{"compound": "Si0.245Ge0.755", "space_group": "#227", "system": "disordered solid solution", "method": "r²SCAN", "ΔE_f [eV atom⁻¹]": 0.0}
{"compound": "La2Pd2O5", "space_group": "#84", "system": "substitutional C on the O site (C_O), site 8k at 0.2 0.59 0.24, in the growth that favours it most", "method": "r²SCAN with HSE06 band edges", "formation energy (E_F = E_g/2) [eV]": 7.10}
{"compound": "titanite-type CaAlTaO5", "system": "Ta vacancy (V_Ta), in the growth that favours it most", "method": "r²SCAN with HSE06 band edges", "E_f(q = +3, E_F = E_VBM) [eV]": 3.15, "E_f(q = +2, E_F = E_VBM) [eV]": 5.11, "E_f(q = 0, E_F = E_VBM) [eV]": 8.69, "E_f(q = -2, E_F = E_VBM) [eV]": 13.26, "E_f(q = -3, E_F = E_VBM) [eV]": 14.64, "E_f(q = -4, E_F = E_VBM) [eV]": 17.58}
{"compound": "Ti2GaC0.5N0.5", "space_group": "#194", "system": "disordered solid solution", "method": "r²SCAN", "ΔE_f [eV atom⁻¹]": -1.1}